DFT results

Formula; Space group; System; Functional; Remark; Result
m-HfO2; -; Lu-Nb pair (Lu_Hf–Nb_Hf), charge -1, spin 1/2, about C1 symmetry, nucleus: Lu with 7 O at 2.15 to 2.34 Å, part of the defect, 3.29 Å from the atom with the most spin; HSE06; the isotropic part lacks core polarization; "principal hyperfine value of Lu-175, smallest in magnitude 14.7 MHz; principal ¹⁷⁵Lu hyperfine value (middle in size) 15.3 MHz; principal ¹⁷⁵Lu hyperfine value (largest in size) 17.3 MHz"
elementary step *Si2H6 → 2 *SiH3 on Mo(110) in the presence of 1.7 preadsorbed (CH3)3CN species per nm²; -; surface cell area 1.75 nm²; optB88-vdW//rev-vdW-DF2; "the same calculation in rev-vdW-DF2 missed its lab check on clean surfaces' barriers; the path may rise further; only an estimate, as no saddle converged; further bonds break past the saddle"; energy of the activated complex relative to the reactant in the gas phase 0.05 eV
amorphous indium-zinc oxide (5:1 In:Zn); -; "Zn atom (neighbours O at 1.90, 1.92 and 1.95 Å; H at 1.74 Å; nearest metal In at 2.84 Å; 1.74 Å from the defect) at interstitial H (charge -1; as H on metal; nearest metals Zn at 1.7 Å, In at 2.2 Å, In at 2.4 Å, Zn at 3.1 Å and In at 3.1 Å)"; HSE06 on r²SCAN geometries; "such values missed their lab check; a learned potential made the glass; usually not the lowest form at this charge; includes a lasting rearrangement of the glass; the sign means little, as η is near 1"; "nuclear quadrupole coupling constant C_Q of ⁶⁷Zn -20.3 MHz; electric-field-gradient (EFG) asymmetry η 0.90"
h-BN; P63/mmc; Si on B's site next to a vacancy of B, at the measured lattice, charge -2, atom: B with 4 N at 1.54 to 1.63 Å, 2.9 Å from the defect; PBEsol ΔSCF on r²SCAN geometries; such values missed their lab check, which had only other elements; B 1s core-level shift (CLS) referenced to the ideal bulk crystal -1.47 eV
MgZnSe2 (magnesium zinc selenide); No. 115; Ge at the Mg position (Ge_Mg), ordered phase of the alloy; r²SCAN+rVV10; -; "Bader charge of the Ge atom in charge state +2 1.05 e; Bader charge of the Ge atom in charge state +1 0.84 e; Bader charge of the Ge atom in charge state 0 0.73 e"
O vacancy near the interface of SiO2 on the polar faces of Al0.25Ga0.75N; -; 3.0 Å into the amorphous SiO2 from interface 1, the metal face, (0001), of Al0.25Ga0.75N against SiO2, total charge 0, reaction: Si-Si + H2O → Si-OH + H-Si; HSE06 + transition-state theory with a kT/h prefactor; "one path at one site in one model; the molecule starts bonded to another atom; may include a change elsewhere in the stack; more than one step, with one saddle converged; not checked against measurements"; "log10 of the forward rate constant (s⁻¹) from the ZPE-corrected barrier at 125 °C -29.3; log10 of the forward rate constant (s⁻¹) from the ZPE-corrected barrier at 400 °C -11.8"
amorphous oxide with a metal composition of In:Ga:Zn = 5:1:3; -; "O atom (bonded to 4 In; 3.45 Å from the defect) at an O vacancy with one H 2.4 Å away (charge -1; as H on metal; the missing O was bonded to 2 In, 1 Ga and 1 Zn; the metals nearest to the vacant site are In at 1.5 Å, In at 1.8 Å, Zn at 2.6 Å, Ga at 2.9 Å and Zn at 3.7 Å)"; LAK on r²SCAN geometries; "such values missed their lab check; a learned potential made the glass; it may ionize in a larger cell; metals trap two of the electrons, and in HSE06 such forms are almost never as stable as charge +1"; NQCC C_Q for ¹⁷O -1.04 MHz
(CH3)3CN/Al3Ta(110) (Al-terminated, Al precoverage 17.2 nm⁻²); -; surface cell area 1.4 nm²; rev-vdW-DF2; -; "shortest interfacial N–Al bond, adsorbate N to surface Al 1.93 Å; C–C bond length in the adsorbate 1.53 Å; d_C–N of the adsorbed species 1.51 Å"
Cu; No. 225; gallium as a solute on the (111) face, fcc-site adsorption of atomic Ga on the terrace, line density 1 per 7.6 Å of step, non-reconstructed (332) vicinal face with close-packed B steps (triangular risers), 11.7 Å terrace width; PBEsol; converged only to about 0.04 eV; work function minus that of the bare surface -0.22 eV
hydroxylated hexagonal La2O3(0001) at a coverage of 10.0 OH per nm²; -; "reaction O-Ta(NMe2)4* + H2O → O-Ta(NMe2)3(OH)* + HNMe2 (co-reactant's ligand exchange; following O-H* + Ta(NMe2)5 → O-Ta(NMe2)4* + HNMe2; the grafted Ta is bonded to one O of the surface), 1.20 nm² surface cell"; transition-state theory on RPBE//r²SCAN+rVV10; "r2SCAN+rVV10 missed its lab check on barriers; a higher saddle may lie on the way; the barrier may be largely the molecule's release from another site"; "decadic logarithm of the rate per available site in 1/s, from the gas phase over the barrier, at 1 Torr and 100 °C -5.8; decadic logarithm of the rate per available site in 1/s, from the gas phase over the barrier, at 1 Torr and 200 °C -4.1; decadic logarithm of the rate per available site in 1/s, from the gas phase over the barrier, at 1 Torr and 300 °C -3.0; decadic logarithm of the rate per available site in 1/s, from the gas phase over the barrier, at 1 Torr and 400 °C -2.2; log10 of the surface reaction rate constant in s⁻¹, starting from the adsorbed state, at 100 °C 1.7; log10 of the surface reaction rate constant in s⁻¹, starting from the adsorbed state, at 200 °C 4.1"
tetragonal (P42/nmc) Hf0.5Zr0.5O2 co-doped with 9.38 at.% Al and 9.38 at.% V (cation basis); -; zero pressure, one Hf13Zr13Al3V3O64 SQS; LDA; "the same calculation in r2SCAN+rVV10 missed its lab check; the tetragonal cell is distorted, and is tetragonal only on average"; "direction-averaged clamped-strain static permittivity 29.5; lowest principal static κ at fixed strain 19.4; intermediate principal value of the clamped static dielectric tensor 28.6; maximum principal value of the clamped static dielectric tensor (constant strain) 40.4"
one rhenium atom adsorbed on a 1T-phase SnS2 monolayer; -; -; PBEsol; "the same calculation in r2SCAN+rVV10 missed its lab check on metal adatoms; the adatom is metastable, as it's lower once it enters or rearranges the surface"; ΔE_ads from the free atom (negative = exothermic) -6.039 eV
rutile TiO2 with 1 Ga for Ti and 1 P for Ti in 16 formula units; -; lowest arrangement found, stress-free, space group P1, the ideal rutile cell's axes a ≤ b; r²SCAN+rVV10; "this method missed its lab check; the rutile cell can't hold a distortion that may lower it; the cell is polar, so this may be a frozen ferroelectric's response; undoped rutile TiO2 comes out much too soft"; "soft-mode frequency (E ∥ a) 69 1/cm; soft-mode frequency (E ∥ b) 75 1/cm; soft-mode frequency along the c axis 69 1/cm; fraction of the a-axis ionic permittivity due to the soft mode 0.21; relative contribution of the soft mode to the lattice dielectric constant along b 0.26; fractional soft-mode contribution to ε_ion along c 0.31"
amorphous indium-gallium oxide (1:2 In:Ga); -; "Ga atom (bonded to 4 O; to 5 O without the defect; 2.84 Å from the defect) at interstitial H (charge -1; as a hydroxyl; nearest metals Ga at 2.4 Å, In at 2.6 Å, Ga at 2.7 Å, Ga at 2.8 Å and Ga at 3.1 Å)"; r2SCAN; "such values missed their lab check; a learned potential made the glass; metals trap two of the electrons, and in HSE06 such forms are almost never as stable as charge +1; includes a lasting rearrangement of the glass"; "⁷¹Ga quadrupole coupling C_Q (eQV_zz/h) 22.8 MHz; electric-field-gradient (EFG) asymmetry η 0.21"
amorphous In-Zn oxide (In:Zn = 1:5); -; "O atom (bonded to 1 In and 2 Zn; to 1 In and 3 Zn without the defect; 3.17 Å from the defect) at interstitial H (charge -1; as H on metal; nearest metals Zn at 1.7 Å, Zn at 1.7 Å, Zn at 1.9 Å, Zn at 3.1 Å and Zn at 3.2 Å)"; LAK on r²SCAN geometries; "such values missed their lab check; a learned potential made the glass; usually not the lowest form at this charge"; NQCC C_Q for ¹⁷O 1.34 MHz
Os; No. 194; unsupported (0001) film with a thickness of 0.65 nm, made, 3-atomic-layer slab, ordered H adsorption on the top side at a coverage of 7.7 × 10¹⁴ atoms/cm², conduction along [11-20] at 300 K; r2SCAN; not checked against measurements; "ballistic conductance per unit width at E − EF = -0.2 eV 8.69 G₀/nm; ballistic conductance per unit width at E − EF = -0.1 eV 9.51 G₀/nm; ballistic conductance per unit width at E − EF = +0.1 eV 10.3 G₀/nm; ballistic conductance per unit width at E − EF = +0.2 eV 10.7 G₀/nm"
ZrO2:Y (12.5 cat%) in the monoclinic P21/c phase with compensating V_O on 3.12% of sites; -; in-plane lattice fixed to the polar phase's (001) plane at -2% biaxial strain, most stable orientation of this phase, one Zr28Y4O62 special quasirandom structure; PBEsol; "not checked against measurements; a more distorted form of the stress-free polar phase is lower"; total energy relative to the ferroelectric orthorhombic (Pca2_1) film -29.6 meV per formula unit
β-Si3N4(0001) surface with 6.0 NH2 groups and 6.0 NH groups per nm²; -; etch step (*N)2(*NH)Si(CH3) + H2O(g) → (*N)2(*NH)Si(OH) + CH4(g) (H2O replacing CH3), 1.50 nm² surface cell; r²SCAN+rVV10; "this method missed its lab check on barriers; a lower path may exist; the saddle may be that of another motion"; "activation energy Ea with respect to the adsorbed reactant state 3.09 eV; transition-state energy relative to the separated reactants 2.53 eV; reverse barrier height measured from the adsorbed product state 4.28 eV"
amorphous InGaZnO4 with 6.9 OH/nm²; -; "band of the bend of OH bonded to Ga and In (the 4th highest in wavenumber of 4 such; one mode per cell) at the reacting site before the step O-H* + MoO2Cl2 → O-MoO2Cl* + HCl, cell area 1.2 nm²"; rev-vdW-DF2; "such values missed their lab check in r2SCAN+rVV10; one small patch, and a learned potential made the glass; less sure, as it couples to atoms that were held"; harmonic vibrational frequency 393 1/cm
Si vacancy near the interface in a HfO2/SiO2/Si0.75Ge0.25(001) stack, Si0.75Ge0.25 strained to Si; -; d = 7.3 Å from interface 4 on the Si0.75Ge0.25 side, lower Si0.75Ge0.25 (001) face contacting SiO2, 1×Ge + 3×Si coordination; r2SCAN; "one site in one model; shallow levels aren't counted; a nearby site is lower; a lower state of another sort isn't counted; includes a wider rearrangement of the stack"; "stable charge state q at EF = EV (Si0.75Ge0.25) 0.00 e; most stable defect charge when the Fermi energy is at the bottom of the Si0.75Ge0.25 conduction band -2 e"
splitting of the Si–F bond in Si(SiH3)3–F (a cluster mimicking Si after halogen-based etching) by molecular water under aqueous conditions; -; no added explicit waters, c(etchant) = 1 mol dm⁻³, adduct-free direct pathway; B3LYP-D4/C-PCM; this method missed its lab check; G(top) − G(bottom) at 25 °C for the two points that set the ωB97M-V barrier 131.4 kJ mol⁻¹
isolated slab with 6 metal-atom layers built from bulk ferroelectric Pca21 ZrO2 in the (111) orientation; -; polar axis c, with 1 × (OH⁻ added on the positive face and H⁺ added on the negative face), doped with 2 N for O and 1 O vacancy per 46 Å² cell, dopants in the outermost cation layer at the polarization's positive face; PBEsol on r²SCAN+rVV10 geometries; "not checked against measurements; includes a lasting rearrangement of the host; sensitive to the arrangement of H"; vacuum-level step change ΔΔE_vac (doped minus undoped, positive minus negative side of the polarisation) -0.24 eV
N2* on Al/Ru-terminated RuAl(110); -; -; detailed balance with unit sticking on r²SCAN+rVV10//rev-vdW-DF2; "the same calculation in rev-vdW-DF2 missed its lab check on binding energies; the slab's lower magnetic state isn't used"; "base-10 logarithm of the desorption rate constant in s⁻¹ at 200 °C 5.3; base-10 logarithm of the desorption rate constant in s⁻¹ at 300 °C 7.0; base-10 logarithm of the desorption rate constant in s⁻¹ at 400 °C 8.1"
wurtzite GaN; No. 186; Be-F pair (Be_Ga–F_i), charge -1, Cs symmetry, local vibrational mode: the 3rd highest of 7, mostly of atoms other than the defect's F and Be; HSE06 at r²SCAN's lattice; may lie within the host's longitudinal optical band; harmonic frequency 760 1/cm
a free-standing (101) film of 6 cation layers cut from tetragonal (P42/nmc) Hf0.5Zr0.5O2; -; indexed on a 3.6 × 3.6 × 5.2 Å cell, Hf and Zr in alternate planes, with 2 H2O taken up on each face, doped with 1 Sr for Hf and 1 O vacancy per 45 Å² cell, dopants in the outermost cation layer at the face with the higher vacuum level before doping; r²SCAN on r²SCAN+rVV10 geometries; the same calculation in r2SCAN+rVV10 missed its lab check; ΔE_seg from the slab center, negative if favorable -1.475 eV per Sr
dimerized Si(100)-(2×1) with one terminal Si-Cl bond per dimer atom; -; "etch step Cl2(g) → Cl (on a further Si) + Cl (on a further Si and its neighbour Si), with the surface's Si-Si parted (the first reaction of Cl2 near the C-Si dimer bond of (*Si)2(*SiCl)CCl; C in place of the reacting Si atom), 1.18 nm² surface cell"; RPBE//r²SCAN+rVV10; "r2SCAN+rVV10 missed its lab check on barriers; a higher saddle may lie on the way; a lower path may exist; another bond may react more easily"; "activation energy Ea with respect to the adsorbed reactant state 1.47 eV; transition-state energy relative to the separated reactants 1.56 eV; reverse barrier height 1.56 eV; overall activation barrier ΔE‡ (largest uphill difference between any state and a subsequent one) 1.56 eV"
Al2SbAs; No. 115; interstitial W (W_i), ordered phase of the alloy; r²SCAN+rVV10 with HSE06 band edges; "a lower state may be missing; a further charge may be stable"; lowest stable charge state q 0.00 e
the reaction Rh(MeCp)* → Rh(cyclo[C(CH2)CHCHCHCH])* + H* on Rh(211) precovered with 5.6 O per nm²; -; 1.07 nm² cell; rev-vdW-DF2; "this method missed its lab check on clean surfaces' barriers; the search may have missed a lower arrangement of the layer"; "forward activation barrier from the adsorbed reactant 0.83 eV; Ea of the reverse step, with the products adsorbed apart as the reference 0.97 eV"
wurtzite AlN; -; C-Zr pair (C_N–Zr_Al), charge -1, spin 1/2, about Cs symmetry, nucleus: Zr with 4 N at 2.09 to 2.78 Å and 1 C at 2.14 Å, part of the defect and with the most spin; HSE06; "hardly checked against measurements for such a metal; much of the isotropic part may be the PAW potential's error; the isotropic part is numerically unsure by about 3 MHz; the orbital term is left out, and may be large; the isotropic part lacks core polarization"; isotropic component of the ⁹¹Zr hyperfine tensor 54.9 MHz
amorphous In-Ga oxide (In:Ga = 1:5); -; "O atom (of a hydroxyl; neighbours Ga at 2.02 Å (which has 5 O), Ga at 2.03 Å (5 O); H at 0.973 Å; 0.97 Å from the defect) at interstitial H (charge -1; as a hydroxyl; nearest metals Ga at 2.3 Å, Ga at 2.5 Å, Ga at 2.6 Å, Ga at 2.7 Å and Ga at 2.9 Å)"; LAK on r²SCAN geometries; "such values missed their lab check; a learned potential made the glass; metals trap two of the electrons, and in HSE06 such forms are almost never as stable as charge +1; includes a lasting rearrangement of the glass"; "NQCC C_Q for ¹⁷O -6.00 MHz; electric-field-gradient (EFG) asymmetry η 0.25"
amorphous indium gallium oxide (In:Ga = 2:1 in atomic ratio) with interstitial oxygen; -; where the defect of charge 0 is a peroxide species, first O coordinated to Ga at 1.92 Å and In at 2.18 Å, second to In at 2.15 and 2.26 Å, EF at the bottom of the conduction band, with respect to 1/2 O2; r2SCAN; "a learned potential made the glass; not checked against measurements, and a related check on crystals missed; one site in one model"; "ΔEf (charge 0) 0.73 eV; ΔEf (charge -2) -0.60 eV"
zinc blende Al0.67Sc0.33N co-doped with 2.08% Mg and 2.08% Si on the cation sites; -; zero pressure, one Al30Sc16SiMgN48 SQS; PBEsol; the same calculation in HSE06 missed its lab check; computed band gap (counting any defect levels) 2.5 eV